Computed values

ordered SnS$_{0.4}$Se$_{0.2}$Te$_{0.4}$ [R$\bar{3}$m] / DFT (r2SCAN) / mass per unit volume: 5.886 g cm⁻³ / average nearest-neighbor distance ⟨d$_{NN}$⟩: 3.003 Å / unit-cell parameter a: 4.303 Å / unit cell dimension c: 52.36 Å / mean bond length between the Sn site and its 6 nearest neighbours: 3.039 Å
TeS [P6$_3$/mmc] / DFT (PBEsol) / mass per unit volume: 6.028 g cm⁻³ / average nearest-neighbor distance ⟨d$_{NN}$⟩: 2.876 Å / unit-cell parameter a: 3.544 Å / unit cell dimension c: 8.086 Å / closest interatomic contact involving tellurium: 2.876 Å
ScPd$_5$Ge$_2$ [Immm] / DFT (PBEsol) / mass per unit volume: 9.327 g cm⁻³ / average nearest-neighbor distance ⟨d$_{NN}$⟩: 2.487 Å / unit-cell parameter a: 3.566 Å / b: 7.237 Å / mean bond length between the Sc site and its 20 nearest neighbours: 3.350 Å
PtNi$_2$CuCo$_4$ [P4mm] / DFT (r2SCAN) / mass per unit volume: 10.95 g cm⁻³ / average nearest-neighbor distance ⟨d$_{NN}$⟩: 2.504 Å / unit-cell parameter a: 2.529 Å / unit cell dimension c: 14.50 Å / d$_{avg}$ (Co site to first-shell neighbours): 2.665 Å
HfZrVS$_6$ [Cm], magnetic moments reversed on every other (001) plane / rVV10 / mass per unit volume: 4.433 g cm⁻³ / average nearest-neighbor distance ⟨d$_{NN}$⟩: 2.478 Å
PtCo$_5$Al$_6$ [Cmmm] / DFT (r2SCAN) / mass per unit volume: 7.572 g cm⁻³ / average nearest-neighbor distance ⟨d$_{NN}$⟩: 2.447 Å / unit-cell parameter a: 4.060 Å / b: 12.18 Å / unit cell dimension c: 5.779 Å / mean bond length between the Co site and its 8 nearest neighbours: 2.480 Å
Na$_2$LiGaF$_6$ [Fm$\bar{3}$m] / DFT (PBEsol) / mass per unit volume: 3.454 g cm⁻³ / average nearest-neighbor distance ⟨d$_{NN}$⟩: 2.059 Å / unit-cell parameter a: 7.692 Å / mean bond length between the Na site and its 12 nearest neighbours: 2.720 Å
K$_2$CdPb [Cmcm] / DFT (PBEsol) / mass per unit volume: 4.406 g cm⁻³ / average nearest-neighbor distance ⟨d$_{NN}$⟩: 3.281 Å / unit-cell parameter a: 10.92 Å / b: 8.555 Å / unit cell dimension c: 6.421 Å / mean bond length between the K site and its 15 nearest neighbours: 4.013 Å
Cs$_2$Cu$_2$SnTe$_4$ [C222] / hybrid DFT (HSE06) / mass per unit volume: 5.409 g cm⁻³ / average nearest-neighbor distance ⟨d$_{NN}$⟩: 2.960 Å / unit-cell parameter a: 6.080 Å / b: 15.82 Å / unit cell dimension c: 6.523 Å / mean bond length between the Sn site and its 4 nearest neighbours: 2.769 Å
ordered In$_{0.5}$Al$_{0.5}$P$_{0.5}$As$_{0.5}$ [Pmn2$_1$] / DFT (r2SCAN) / mass per unit volume: 4.252 g cm⁻³ / average nearest-neighbor distance ⟨d$_{NN}$⟩: 2.430 Å / unit-cell parameter a: 4.094 Å / b: 8.167 Å / unit cell dimension c: 5.786 Å / mean bond length between the Al site and its 4 nearest neighbours: 2.441 Å
Zr₂Hf₄TaMoGe₄ [I4mm] / DFT (PBEsol) / mass per unit volume: 11.11 g cm⁻³ / average nearest-neighbor distance ⟨d$_{NN}$⟩: 2.693 Å / unit-cell parameter a: 5.404 Å / unit cell dimension c: 14.98 Å / mean bond length between the Hf site and its 8 nearest neighbours: 2.758 Å
Cr$_6$InSi [Pm$\bar{3}$], -1% isotropic strain within the (001) plane / DFT (r2SCAN) / mass per unit volume: 7.669 g cm⁻³ / average nearest-neighbor distance ⟨d$_{NN}$⟩: 2.141 Å / distance from silicon to the closest atom in its first coordination shell: 2.505 Å / maximum distance from Si to its first-shell neighbors: 2.534 Å / out-of-plane strain ε$_⊥$ for the (001) orientation: 0.648 %
ordered PbS$_{0.25}$Se$_{0.25}$Te$_{0.5}$ [Fmmm] / hybrid DFT (HSE06) / mass per unit volume: 7.943 g cm⁻³ / average nearest-neighbor distance ⟨d$_{NN}$⟩: 3.086 Å / unit-cell parameter a: 8.867 Å / b: 12.64 Å / unit cell dimension c: 17.82 Å
TiMoNi$_4$Ag$_2$ [P$\bar{4}$m2] / DFT (r2SCAN) / mass per unit volume: 9.134 g cm⁻³ / average nearest-neighbor distance ⟨d$_{NN}$⟩: 2.614 Å / unit-cell parameter a: 3.696 Å / unit cell dimension c: 7.909 Å / mean bond length between the Ni site and its 12 nearest neighbours: 2.676 Å
K$_2$NbBr$_2$I$_4$ [I4/mmm] / DFT (r2SCAN) / mass per unit volume: 4.048 g cm⁻³ / average nearest-neighbor distance ⟨d$_{NN}$⟩: 2.953 Å / unit-cell parameter a: 8.331 Å / unit cell dimension c: 9.912 Å / mean bond length between the K site and its 12 nearest neighbours: 3.956 Å
SnSe [P63/mmc] / rev-vdW-DF2 / mass per unit volume: 5.930 g cm⁻³ / average nearest-neighbor distance ⟨d$_{NN}$⟩: 3.034 Å / unit-cell parameter a: 4.119 Å / unit cell dimension c: 7.534 Å / closest interatomic contact involving tin: 3.034 Å; vs measured: SnSe (Pnma): density = 6.179 g/cm³ (273 K)